First-principles data

Crystal; Space group; Case; Functional; Remark; Anisotropic hf constant b(¹⁸¹Ta) (defined by A∥ = a + 2b) [MHz]
HZO; No. 7; F_O-Ta_Hf, polar orthorhombic phase, Hf and Zr in alternate (001) planes, charge -1, spin 1/2, on the O site with 2 Hf and 2 Zr at a mean 2.19 Å, about C1 symmetry, nucleus: Ta with 6 O at 1.99 to 2.42 Å and 1 Zr at 2.91 Å, part of the defect and with the most spin; HSE06; "transition-metal guests' couplings missed their lab check; this charge is never the stable one; the orbital term is left out, and may be large; the isotropic part lacks core polarization; in a test radical the isotropic part was over 25% off the all-electron value"; 46.4